Crystal & Method & Remark & Transition level ε(2+/+) measured from the VBM [eV] & Transition level ε(2+/+) measured down from the CBM [eV] & (+2/+1) charge transition level relative to the vacuum level [eV] & Transition level ε(+/0) measured from the VBM [eV] & Donor ionization energy (+/0) [eV] & (+1/0) charge transition level relative to the vacuum level [eV] \\
\hline
Re_Mo–H_ad complex in free-standing monolayer 2H-MoSe$_2$ & hybrid DFT (HSE06) & the same atoms are lower as another defect; such values missed their lab check & 0.13 & 1.84 & -5.59 & 0.55 & 1.43 & -5.17 \\